DFT results

| crystal | space group | functional | result |
|---|---|---|---|
| RaCuCdF7 | P21/c | r²SCAN+U | theoretical lowest direct bandgap 1.87 eV; bandgap calculated with spin–orbit coupling (SOC) 1.84 eV |
| Hf$_{2}$Ba$_{3}$O$_{7}$ | I4/mmm | PBE0 | theoretical lowest direct bandgap 6.03 eV; bandgap calculated with spin–orbit coupling (SOC) 5.91 eV; volumetric mass density 7.72 g/cm³; signed distance to the hull of all other phases (positive above) -1 meV per atom |
| K3BiO4 | P-1 | HSE06 hybrid DFT | theoretical lowest direct bandgap 2.92 eV |
| ordered Ge$_{0.5}$Si$_{0.5}$O$_{2}$ | C222$_{1}$ | HSE06 hybrid DFT | theoretical lowest direct bandgap 6.43 eV; bandgap calculated with spin–orbit coupling (SOC) 6.43 eV |
| Cd$_{2}$MgO$_{3}$ | Cmc2$_{1}$ | HSE06 hybrid DFT | theoretical lowest direct bandgap 2.26 eV; bandgap calculated with spin–orbit coupling (SOC) 2.25 eV; volumetric mass density 5.63 g/cm³; signed distance to the hull of all other phases (positive above) 39 meV per atom |
| RhAsS | P2$_{1}$3 | HSE06 hybrid DFT | theoretical lowest direct bandgap 2.26 eV |
| BaGa2B2O7 | Cmcm | HSE06 hybrid DFT | theoretical lowest direct bandgap 6.02 eV; bandgap calculated with spin–orbit coupling (SOC) 5.99 eV; volumetric mass density 4.55 g/cm³; signed distance to the hull of all other phases (positive above) -7 meV per atom |
| ZnCd$_{2}$Te$_{2}$Se | I-4m2 | HSE06 hybrid DFT | theoretical lowest direct bandgap 1.54 eV |